DFT results

compound; system; theory; remark; magnetic moment per atom [Bohr magnetons per atom]
VTe2; sheet; DFT-PBE; doubtful; 0.24